- GeS2 in the amorphous state, one NH3 molecule, at rest in the lowest-energy site of one cell, centered 2.81 Å from the nearest atom of the pristine glass, shortest contact N–Ge 2.00 Å: r²SCAN+rVV10 (remark: a learned potential made the glass; bonds of the glass change) guest harm. vib. freq. (highest, glass fixed) 3420 cm⁻¹, 2nd highest harmonic frequency of the guest (host atoms fixed) 3350 cm⁻¹, 3rd highest harmonic eigenfrequency of the guest with the glass immobilised 3160 cm⁻¹, 4th highest guest harmonic frequency in the frozen-host approximation 1600 cm⁻¹, 5th highest guest harmonic frequency in the frozen-host approximation 1570 cm⁻¹, 6th highest guest harmonic frequency in the frozen-host approximation 1320 cm⁻¹
- MgAl2O4 in the amorphous state, one H2O molecule, at rest in the lowest-energy site of one cell, centered 1.85 Å from the nearest atom of the pristine glass, shortest contact H–O 1.48 Å: r²SCAN+rVV10 (remark: a learned potential made the glass; bonds of the glass change; for the intact gas, which may also react with the glass) 7th highest guest harmonic frequency in the frozen-host approximation 470 cm⁻¹, 8th highest guest harmonic frequency in the frozen-host approximation 350 cm⁻¹, 9th highest guest harmonic frequency in the frozen-host approximation 280 cm⁻¹
- TiSi2O6 in the amorphous state, one NO molecule, at rest in the lowest-energy site of one cell, centered 2.92 Å from the nearest atom of the pristine glass, shortest contact N–O 2.69 Å: r²SCAN+rVV10 (remark: a learned potential made the glass; the search can miss sites where the gas takes an electron or reacts) guest harm. vib. freq. (highest, glass fixed) 1970 cm⁻¹, 2nd highest harmonic frequency of the guest (host atoms fixed) 180 cm⁻¹, 3rd highest harmonic eigenfrequency of the guest with the glass immobilised 110 cm⁻¹, 4th highest guest harmonic frequency in the frozen-host approximation 100 cm⁻¹, 5th highest guest harmonic frequency in the frozen-host approximation 80 cm⁻¹, 6th highest guest harmonic frequency in the frozen-host approximation 50 cm⁻¹
- GeSe2 in the amorphous state, one N2 molecule, at rest in the lowest-energy site of one cell, centered 1.89 Å from the nearest atom of the pristine glass, shortest contact N–Se 3.34 Å: r²SCAN+rVV10 (remark: a learned potential made the glass; counted from a lower form of the glass) guest harm. vib. freq. (highest, glass fixed) 2480 cm⁻¹, 2nd highest harmonic frequency of the guest (host atoms fixed) 120 cm⁻¹, 3rd highest harmonic eigenfrequency of the guest with the glass immobilised 110 cm⁻¹, 4th highest guest harmonic frequency in the frozen-host approximation 90 cm⁻¹, 5th highest guest harmonic frequency in the frozen-host approximation 70 cm⁻¹, 6th highest guest harmonic frequency in the frozen-host approximation 40 cm⁻¹